DFT results

1. a-InGaO (In:Ga = 1:1), O atom (bonded to 1 In and 2 Ga; 3.84 Å from the defect) (the lower in shift of 2 such) at an O vacancy with one H 2.4 Å away (charge -1; as H on metal; the missing O was bonded to 1 In and 2 Ga; the metals nearest to the vacant site are Ga at 1.3 Å, In at 1.9 Å, Ga at 2.2 Å, Ga at 3.6 Å and In at 3.6 Å): DFT (r2SCAN) (remark: not checked against measurements; a learned potential made the glass; metals trap two of the electrons, and in HSE06 such forms are almost never as stable as charge +1; without the cell's charged background, about 0.2 eV higher per unit of positive charge; with the core hole its sign may differ) initial-state O 1s binding-energy shift (relative to its element's mean in the defect-free film) 0.17 eV, initial-state O 1s binding-energy shift (relative to the same atom without the defect) -0.13 eV
2. amorphous In-Ga-Zn oxide (In:Ga:Zn = 3:1:1), O atom (bonded to 2 In, 1 Ga and 1 Zn; 3.50 Å from the defect) at interstitial H (charge +1; as a hydroxyl; nearest metals Ga at 2.4 Å, In at 2.6 Å, Ga at 2.6 Å, In at 2.9 Å and In at 2.9 Å): DFT (r2SCAN) (remark: not checked against measurements; a learned potential made the glass; without the cell's charged background, about 0.2 eV higher per unit of positive charge; with the core hole its sign may differ) initial-state O 1s binding-energy shift (relative to its element's mean in the defect-free film) -0.26 eV, initial-state O 1s binding-energy shift (relative to the same atom without the defect) 0.07 eV
3. amorphous Ga2O3, O atom (neighbours Ga at 1.81 Å (which has 4 O), Ga at 1.85 Å (5 O), Ga at 1.96 Å (3 O); 2.5 Å from the defect) at an O vacancy (charge 0; the missing O was bonded to 2 Ga; nearest metals Ga at 1.4 Å, Ga at 1.6 Å, Ga at 2.7 Å, Ga at 3.6 Å and Ga at 3.6 Å): DFT (r2SCAN) (remark: not checked against measurements; a learned potential made the glass; with the core hole its sign may differ) initial-state O 1s binding-energy shift (relative to its element's mean in the defect-free film) 0.37 eV, initial-state O 1s binding-energy shift (relative to the same atom without the defect) 0.33 eV
4. non-crystalline In–Ga–Zn oxide with [In]:[Ga]:[Zn] = 2:3:1, O atom (bonded to 2 In and 1 Ga; to 2 In, 1 Ga and 1 Zn without the defect; 2.85 Å from the defect) at an O vacancy (charge 0; the missing O was bonded to 2 In, 1 Ga and 1 Zn; nearest metals Zn at 1.4 Å, In at 1.8 Å, In at 2.3 Å, Ga at 2.7 Å and Ga at 3.8 Å): DFT (r2SCAN) (remark: not checked against measurements; a learned potential made the glass; with the core hole its sign may differ) initial-state O 1s binding-energy shift (relative to its element's mean in the defect-free film) 0.02 eV, initial-state O 1s binding-energy shift (relative to the same atom without the defect) -0.39 eV
5. non-crystalline In–Ga–Zn oxide with [In]:[Ga]:[Zn] = 1:4:1, O atom (bonded to 3 Ga; 3.61 Å from the defect) at interstitial H (charge +1; as a hydroxyl; nearest metals Ga at 2.4 Å, Ga at 2.4 Å, Ga at 2.7 Å, In at 3.1 Å and Ga at 3.1 Å): DFT (r2SCAN) (remark: not checked against measurements; a learned potential made the glass; without the cell's charged background, about 0.2 eV higher per unit of positive charge; with the core hole its sign may differ) initial-state O 1s binding-energy shift (relative to its element's mean in the defect-free film) -0.29 eV, initial-state O 1s binding-energy shift (relative to the same atom without the defect) 0.21 eV
6. a-GaZnO (Ga:Zn = 2:1), O atom (bonded to 2 Ga and 1 Zn; 2.99 Å from the defect) at an O vacancy (charge 0; the missing O was bonded to 3 Ga; nearest metals Ga at 1.5 Å, Ga at 1.9 Å, Ga at 2.2 Å, Ga at 3.1 Å and Zn at 3.4 Å): DFT (r2SCAN) (remark: not checked against measurements; a learned potential made the glass; includes a lasting rearrangement of the glass; with the core hole its sign may differ) initial-state O 1s binding-energy shift (relative to its element's mean in the defect-free film) 0.01 eV, initial-state O 1s binding-energy shift (relative to the same atom without the defect) -0.04 eV
7. amorphous InGaZnO4, O atom (bonded to 1 In, 1 Ga and 2 Zn; 3.10 Å from the defect) at an O vacancy holding one H (charge -1; as H on metal; the missing O was bonded to 2 In, 1 Ga and 1 Zn; nearest metals In at 1.8 Å, Zn at 1.9 Å, Ga at 2.3 Å, In at 2.6 Å and Zn at 3.0 Å): DFT (r2SCAN) (remark: not checked against measurements; a learned potential made the glass; it may ionize in a larger cell; metals trap two of the electrons, and in HSE06 such forms are almost never as stable as charge +1; without the cell's charged background, about 0.2 eV higher per unit of positive charge; with the core hole its sign may differ) initial-state O 1s binding-energy shift (relative to its element's mean in the defect-free film) 0.00 eV, initial-state O 1s binding-energy shift (relative to the same atom without the defect) -0.01 eV
8. a-GaZnO (Ga:Zn = 1:2), O atom (bonded to 4 Zn; 3.17 Å from the defect) at an O vacancy holding two H (charge 0; as two H on metals; the missing O was bonded to 1 Ga and 3 Zn; nearest metals Ga at 1.7 Å, Zn at 2.2 Å, Zn at 2.4 Å, Zn at 2.5 Å and Zn at 3.3 Å): DFT (r2SCAN) (remark: not checked against measurements; a learned potential made the glass; includes a lasting rearrangement of the glass; with the core hole its sign may differ) initial-state O 1s binding-energy shift (relative to its element's mean in the defect-free film) 0.00 eV, initial-state O 1s binding-energy shift (relative to the same atom without the defect) 0.30 eV
9. a-GaZnO (Ga:Zn = 1:5), O atom (bonded to 1 Ga and 3 Zn; 3.47 Å from the defect) at interstitial H (charge +1; as a hydroxyl; nearest metals Zn at 2.4 Å, Zn at 2.4 Å, Zn at 2.5 Å, Zn at 2.6 Å and Zn at 2.8 Å): DFT (r2SCAN) (remark: not checked against measurements; a learned potential made the glass; includes a lasting rearrangement of the glass; without the cell's charged background, about 0.2 eV higher per unit of positive charge; with the core hole its sign may differ) initial-state O 1s binding-energy shift (relative to its element's mean in the defect-free film) 0.33 eV, initial-state O 1s binding-energy shift (relative to the same atom without the defect) -0.07 eV
10. non-crystalline In–Ga–Zn oxide with [In]:[Ga]:[Zn] = 2:1:3, O atom (neighbours Zn at 1.83 Å (which has 3 O), Zn at 1.96 Å (4 O), Zn at 2.02 Å (4 O), In at 2.40 Å (6 O); 2.82 Å from the defect) at an O vacancy (charge +2; the missing O was bonded to 1 Ga and 3 Zn; nearest metals Zn at 2.2 Å, Ga at 2.2 Å, Zn at 2.2 Å, Zn at 2.6 Å and Ga at 3.2 Å): DFT (r2SCAN) (remark: not checked against measurements; a learned potential made the glass; includes a lasting rearrangement of the glass; without the cell's charged background, about 0.2 eV higher per unit of positive charge; with the core hole its sign may differ) initial-state O 1s binding-energy shift (relative to its element's mean in the defect-free film) 0.80 eV, initial-state O 1s binding-energy shift (relative to the same atom without the defect) 0.97 eV
11. amorphous In-Ga-Zn oxide (In:Ga:Zn = 2:1:1), O vacancy holding two H (charge 0): DFT (r2SCAN) (remark: not checked against measurements; a learned potential made the glass; with the core hole its sign may differ; some sites include a lasting rearrangement of the glass) initial-state O 1s binding-energy shift (averaged over the O within 4 Å of the defect, relative to the same atoms without it, mean over 8 sites) 0.02 eV, initial-state O 1s binding-energy shift (averaged over the O within 4 Å of the defect, relative to the same atoms without it, lowest of 8 sites) -0.20 eV, initial-state O 1s binding-energy shift (averaged over the O within 4 Å of the defect, relative to the same atoms without it, highest of 8 sites) 0.16 eV, scatter (1σ) of the initial-state O 1s binding-energy shift (among 8 sites, each averaged over the O within 4 Å of the defect, relative to the same atoms without it) 0.12 eV
12. a-InZnO (In:Zn = 1:2), O atom (bonded to 2 In and 1 Zn; 3.53 Å from the defect) at an O vacancy (charge +2; the missing O was bonded to 1 In and 3 Zn; nearest metals Zn at 2.1 Å, Zn at 2.3 Å, In at 2.6 Å, Zn at 2.9 Å and Zn at 2.9 Å): DFT (r2SCAN) (remark: not checked against measurements; a learned potential made the glass; without the cell's charged background, about 0.2 eV higher per unit of positive charge; with the core hole its sign may differ) initial-state O 1s binding-energy shift (relative to its element's mean in the defect-free film) 0.06 eV, initial-state O 1s binding-energy shift (relative to the same atom without the defect) 0.33 eV
13. a-InGaO (In:Ga = 2:1), O atom (bonded to 3 In; 3.88 Å from the defect) at interstitial H (charge +1; as a hydroxyl; nearest metals In at 2.5 Å, In at 2.5 Å, In at 2.6 Å, In at 2.9 Å and Ga at 3.0 Å): DFT (r2SCAN) (remark: not checked against measurements; a learned potential made the glass; without the cell's charged background, about 0.2 eV higher per unit of positive charge; with the core hole its sign may differ) initial-state O 1s binding-energy shift (relative to its element's mean in the defect-free film) -0.43 eV, initial-state O 1s binding-energy shift (relative to the same atom without the defect) -0.03 eV
14. non-crystalline In–Ga–Zn oxide with [In]:[Ga]:[Zn] = 5:1:3, O atom (bonded to 1 In, 1 Ga and 1 Zn; 1.79 Å from the defect) at interstitial H (charge +1; as a hydroxyl; nearest metals Ga at 2.5 Å, In at 2.6 Å, In at 2.6 Å, In at 2.9 Å and In at 3.1 Å): DFT (r2SCAN) (remark: not checked against measurements; a learned potential made the glass; without the cell's charged background, about 0.2 eV higher per unit of positive charge; with the core hole its sign may differ) initial-state O 1s binding-energy shift (relative to its element's mean in the defect-free film) -0.09 eV, initial-state O 1s binding-energy shift (relative to the same atom without the defect) 0.40 eV
15. amorphous In-Ga-Zn oxide (In:Ga:Zn = 10:1:1), O atom (bonded to 3 In; 3.26 Å from the defect) at an O vacancy holding one H (charge +1; as H on metal; the missing O was bonded to 4 In; nearest metals In at 2.1 Å, In at 2.1 Å, In at 2.5 Å, In at 2.9 Å and Zn at 3.7 Å): DFT (r2SCAN) (remark: not checked against measurements; a learned potential made the glass; without the cell's charged background, about 0.2 eV higher per unit of positive charge; with the core hole its sign may differ) initial-state O 1s binding-energy shift (relative to its element's mean in the defect-free film) -0.10 eV, initial-state O 1s binding-energy shift (relative to the same atom without the defect) 0.07 eV
16. a-InZnO (In:Zn = 1:5), O atom (bonded to 3 In and 1 Zn; 3.24 Å from the defect) at an O vacancy (charge 0; the missing O was bonded to 2 In and 2 Zn; nearest metals In at 1.2 Å, Zn at 2.0 Å, In at 2.5 Å, Zn at 2.7 Å and Zn at 3.6 Å): DFT (r2SCAN) (remark: not checked against measurements; a learned potential made the glass; with the core hole its sign may differ) initial-state O 1s binding-energy shift (relative to its element's mean in the defect-free film) 0.46 eV, initial-state O 1s binding-energy shift (relative to the same atom without the defect) 0.14 eV
17. amorphous In2O3, O atom (bonded to 4 In; 3.28 Å from the defect) at an O vacancy (charge +2; the missing O was bonded to 3 In; nearest metals In at 2.3 Å, In at 2.3 Å, In at 2.6 Å, In at 3.0 Å and In at 3.5 Å): DFT (r2SCAN) (remark: not checked against measurements; a learned potential made the glass; includes a lasting rearrangement of the glass; without the cell's charged background, about 0.2 eV higher per unit of positive charge; with the core hole its sign may differ) initial-state O 1s binding-energy shift (relative to its element's mean in the defect-free film) 0.05 eV, initial-state O 1s binding-energy shift (relative to the same atom without the defect) 0.29 eV
18. amorphous In-Ga oxide (In:Ga = 1:5), O atom (bonded to 1 In and 2 Ga; 3.06 Å from the defect) at interstitial H (charge +1; as a hydroxyl; nearest metals Ga at 2.3 Å, Ga at 2.5 Å, Ga at 2.6 Å, Ga at 2.7 Å and Ga at 2.9 Å): DFT (r2SCAN) (remark: not checked against measurements; a learned potential made the glass; without the cell's charged background, about 0.2 eV higher per unit of positive charge; with the core hole its sign may differ) initial-state O 1s binding-energy shift (relative to its element's mean in the defect-free film) 0.09 eV, initial-state O 1s binding-energy shift (relative to the same atom without the defect) 0.08 eV
19. amorphous In-Ga oxide (In:Ga = 1:2), O atom (bonded to 3 Ga; 2.72 Å from the defect) at an O vacancy holding two H (charge +2; as one H on metal and a hydroxyl; the missing O was bonded to 3 Ga; nearest metals Ga at 2.0 Å, Ga at 2.1 Å, Ga at 2.3 Å, Ga at 2.8 Å and Ga at 3.1 Å): DFT (r2SCAN) (remark: not checked against measurements; a learned potential made the glass; without the cell's charged background, about 0.2 eV higher per unit of positive charge; with the core hole its sign may differ) initial-state O 1s binding-energy shift (relative to its element's mean in the defect-free film) 0.31 eV, initial-state O 1s binding-energy shift (relative to the same atom without the defect) 0.21 eV
20. non-crystalline In–Ga–Zn oxide with [In]:[Ga]:[Zn] = 5:1:6, O atom (bonded to 1 In, 1 Ga and 2 Zn; 3.66 Å from the defect) at interstitial H (charge -1; as H on metal; nearest metals Zn at 1.7 Å, In at 1.9 Å, Zn at 2.2 Å, Zn at 3.3 Å and Zn at 3.3 Å): DFT (r2SCAN) (remark: not checked against measurements; a learned potential made the glass; usually not the lowest form at this charge; without the cell's charged background, about 0.2 eV higher per unit of positive charge; with the core hole its sign may differ) initial-state O 1s binding-energy shift (relative to its element's mean in the defect-free film) 0.21 eV, initial-state O 1s binding-energy shift (relative to the same atom without the defect) -0.29 eV
21. non-crystalline In–Ga–Zn oxide with [In]:[Ga]:[Zn] = 3:2:1, O atom (bonded to 3 In and 1 Ga; 3.90 Å from the defect) at an O vacancy holding one H (charge +1; as H on metal; the missing O was bonded to 1 In, 1 Ga and 1 Zn; nearest metals Ga at 1.8 Å, In at 2.1 Å, Zn at 2.3 Å, Ga at 3.1 Å and In at 3.7 Å): DFT (r2SCAN) (remark: not checked against measurements; a learned potential made the glass; without the cell's charged background, about 0.2 eV higher per unit of positive charge; with the core hole its sign may differ) initial-state O 1s binding-energy shift (relative to its element's mean in the defect-free film) 0.27 eV, initial-state O 1s binding-energy shift (relative to the same atom without the defect) 0.03 eV
22. amorphous In-Zn oxide (In:Zn = 5:1), O atom (bonded to 3 In and 1 Zn; 2.56 Å from the defect) at an O vacancy holding two H (charge 0; as two H on metals; the missing O was bonded to 3 In; nearest metals In at 2.0 Å, In at 2.1 Å, In at 2.2 Å, In at 3.3 Å and Zn at 3.3 Å): DFT (r2SCAN) (remark: not checked against measurements; a learned potential made the glass; with the core hole its sign may differ) initial-state O 1s binding-energy shift (relative to its element's mean in the defect-free film) 0.56 eV, initial-state O 1s binding-energy shift (relative to the same atom without the defect) 0.28 eV
23. non-crystalline In–Ga–Zn oxide with [In]:[Ga]:[Zn] = 1:3:6, O atom (bonded to 1 Ga and 2 Zn; to 1 Ga and 3 Zn without the defect; 3.93 Å from the defect) at an O vacancy with one H 2.3 Å away (charge -1; as H on metal; the missing O was bonded to 1 Ga and 3 Zn; the metals nearest to the vacant site are Ga at 1.5 Å, Zn at 1.7 Å, Zn at 1.7 Å, Zn at 2.6 Å and In at 3.4 Å): DFT (r2SCAN) (remark: not checked against measurements; a learned potential made the glass; metals trap two of the electrons, and in HSE06 such forms are almost never as stable as charge +1; without the cell's charged background, about 0.2 eV higher per unit of positive charge; with the core hole its sign may differ) initial-state O 1s binding-energy shift (relative to its element's mean in the defect-free film) 0.17 eV, initial-state O 1s binding-energy shift (relative to the same atom without the defect) -0.29 eV
24. a-InZnO (In:Zn = 1:3), O atom (bonded to 2 In and 2 Zn; 3.85 Å from the defect) at an O vacancy (charge +2; the missing O was bonded to 4 Zn; nearest metals Zn at 1.8 Å, Zn at 1.9 Å, Zn at 2.0 Å, Zn at 2.1 Å and Zn at 3.0 Å): DFT (r2SCAN) (remark: not checked against measurements; a learned potential made the glass; without the cell's charged background, about 0.2 eV higher per unit of positive charge; with the core hole its sign may differ) initial-state O 1s binding-energy shift (relative to its element's mean in the defect-free film) -0.11 eV, initial-state O 1s binding-energy shift (relative to the same atom without the defect) -0.15 eV